Within PBEsol, a PdPt<sub>4</sub>Fe<sub>5</sub>(110) slab in P2/m (film 6.9 angstroms in thickness) is found to have an E<sub>vac</sub> − E<sub>F</sub> of 4.83 eV.
a NiIrSi(110) slab in F-43m (film 11.5 angstroms in thickness) was studied in v2-sregTM, where its E<sub>vac</sub> − E<sub>F</sub> equals 5.04 eV.
Within r²SCAN+SOC, a PdMgCa(010) slab in Pnma (film 8.6 angstroms in thickness) is found to have an E<sub>vac</sub> − E<sub>F</sub> of 3.29 eV.
an InZn<sub>2</sub>AuLa(100) slab in I-4m2 (film 4.4 angstroms in thickness) was studied in r²SCAN+D4+SOC, where its E<sub>vac</sub> − E<sub>F</sub> equals 3.95 eV.
A Br dopant on a Te site (next to 3 Hf) in a sheet of SnHf<sub>3</sub>Se<sub>6</sub>Te<sub>2</sub> (1/6 substitution) was studied in r2SCAN (remark: doubtful), where its E<sub>vac</sub> − E<sub>F</sub> equals 5.38 eV.
Within HSE06, a Pt<sub>7</sub>Ti(100) slab in I4/mmm (film 5.8 angstroms in thickness) is found to have an E<sub>vac</sub> − E<sub>F</sub> of 5.35 eV.
A neutral Ga antisite on the Se site in a sheet of GaSe (gallium selenide) (cell size N<sub>atoms</sub> = 36) was studied in PBEsol (remark: doubtful), where its E<sub>vac</sub> − E<sub>F</sub> equals 4.82 eV.
Within HSE06, a S dopant on a Te site (5-fold site) in a sheet of InSbTe<sub>2</sub> (1/16 substitution) is found to have an E<sub>vac</sub> − E<sub>F</sub> of 4.02 eV.